DFT results

the reaction of GeCl4 with CH3OH to form GeCl3OCH3 and HCl in the gas phase was studied in transition-state theory with Eckart tunneling on PBE0-D3(BJ)//ωB97X-D3(BJ) (remark: the same calculation in ωB97M-V missed its lab check on rates), where its log10 of the bimolecular rate constant in cm³/(molecule·s) at 100 °C (high-pressure limit) equals -23.2, its log10 of the bimolecular rate constant in cm³/(molecule·s) at 200 °C (high-pressure limit) equals -21.2, its log10 of the bimolecular rate constant in cm³/(molecule·s) at 300 °C (high-pressure limit) equals -19.9 and its log10 of the bimolecular rate constant in cm³/(molecule·s) at 400 °C (high-pressure limit) equals -19.0.
the gas-phase ligand exchange MoH2Cp2 + Zn(C2H5)2 → MoH(C2H5)Cp2 + ZnH(C2H5) was studied in transition-state theory with Eckart tunneling on ωB97M-V//ωB97X-D3(BJ) (remark: not checked against measurements; part of the path wasn't followed, so the barrier may be higher), where its log10 of the bimolecular rate constant in cm³/(molecule·s) at 100 °C (high-pressure limit) equals -38.5, its log10 of the bimolecular rate constant in cm³/(molecule·s) at 200 °C (high-pressure limit) equals -33.8, its log10 of the bimolecular rate constant in cm³/(molecule·s) at 300 °C (high-pressure limit) equals -30.7 and its log10 of the bimolecular rate constant in cm³/(molecule·s) at 400 °C (high-pressure limit) equals -28.5.
Within transition-state theory with Eckart tunneling on PBE0-D3(BJ)//ωB97X-D3(BJ), the gas-phase ligand exchange MoH2Cp2 + AlH3 → MoH3Cp + AlH2Cp (remark: not checked against measurements; in ωB97M-V at 300 °C it's limited by the products' separation, so only an upper bound; needs a change of spin, so may be far slower) is found to have a log10(k∞/cm³ molecule⁻¹ s⁻¹) at 100 °C on the triplet surface of -37.8, a log10(k∞/cm³ molecule⁻¹ s⁻¹) at 200 °C on the triplet surface of -30.8, a log10(k∞/cm³ molecule⁻¹ s⁻¹) at 300 °C on the triplet surface of -26.2 and a log10(k∞/cm³ molecule⁻¹ s⁻¹) at 400 °C on the triplet surface of -23.0.
Within transition-state theory with Eckart tunneling on ωB97M-V//ωB97X-D3(BJ), the oxidative addition reaction IrCl(CO)3 + H2O → IrH(OH)Cl(CO)3 in the gas phase (remark: this method missed its lab check on rates; may be far slower at low pressure) is found to have a log10 of the bimolecular rate constant in cm³/(molecule·s) at 100 °C (high-pressure limit) of -38.7, a log10 of the bimolecular rate constant in cm³/(molecule·s) at 200 °C (high-pressure limit) of -33.5, a log10 of the bimolecular rate constant in cm³/(molecule·s) at 300 °C (high-pressure limit) of -29.9 and a log10 of the bimolecular rate constant in cm³/(molecule·s) at 400 °C (high-pressure limit) of -27.4.
Within transition-state theory with Eckart tunneling on PBE0-D3(BJ)//ωB97X-D3(BJ), the gas-phase abstraction reaction of MoBr4 with SiH3 to give MoBr3 and SiH3Br (remark: not checked against measurements; in ωB97M-V at 300 °C it's limited by collisions, so only an upper bound; overstated, as the saddle lies below the reactants) is found to have a log10 of the bimolecular rate constant in cm³/(molecule·s) at 100 °C (high-pressure limit) of -9.4, a log10 of the bimolecular rate constant in cm³/(molecule·s) at 200 °C (high-pressure limit) of -9.4, a log10 of the bimolecular rate constant in cm³/(molecule·s) at 300 °C (high-pressure limit) of -9.5 and a log10 of the bimolecular rate constant in cm³/(molecule·s) at 400 °C (high-pressure limit) of -9.8.
Within transition-state theory with Eckart tunneling on CCSD(T)//ωB97X-D3(BJ), the gas-phase addition reaction of OsO4 with NH3 giving OsO2(NH2O)(OH) (remark: not checked against measurements; may be far slower at low pressure; its basis overbinds saddles with such heavy atoms, so the barrier is probably too low) is found to have a log10 of the bimolecular rate constant in cm³/(molecule·s) at 100 °C (high-pressure limit) of -36.2, a log10 of the bimolecular rate constant in cm³/(molecule·s) at 200 °C (high-pressure limit) of -31.3, a log10 of the bimolecular rate constant in cm³/(molecule·s) at 300 °C (high-pressure limit) of -28.0 and a log10 of the bimolecular rate constant in cm³/(molecule·s) at 400 °C (high-pressure limit) of -25.7.
Within transition-state theory with Eckart tunneling on CCSD(T)//ωB97X-D3(BJ), the gas-phase abstraction reaction of AlCl3 with CH3 to give AlCl2 and CH3Cl (remark: this method's rates of abstraction were about tenfold off measurements) is found to have a log10 of the bimolecular rate constant in cm³/(molecule·s) at 100 °C (high-pressure limit) of -31.8, a log10 of the bimolecular rate constant in cm³/(molecule·s) at 200 °C (high-pressure limit) of -27.7, a log10 of the bimolecular rate constant in cm³/(molecule·s) at 300 °C (high-pressure limit) of -25.1 and a log10 of the bimolecular rate constant in cm³/(molecule·s) at 400 °C (high-pressure limit) of -23.2.
the gas-phase ligand exchange MoF6 + Al(N(CH3)2)3 → Mo(N(CH3)2)F5 + Al(N(CH3)2)2F was studied in transition-state theory with Eckart tunneling on r2SCAN-D4//ωB97X-D3(BJ) (remark: not checked against measurements; overstated, as the saddle lies below the reactants), where its log10 of the bimolecular rate constant in cm³/(molecule·s) at 100 °C (high-pressure limit) equals -9.7, its log10 of the bimolecular rate constant in cm³/(molecule·s) at 200 °C (high-pressure limit) equals -9.9, its log10 of the bimolecular rate constant in cm³/(molecule·s) at 300 °C (high-pressure limit) equals -10.4 and its log10 of the bimolecular rate constant in cm³/(molecule·s) at 400 °C (high-pressure limit) equals -11.0.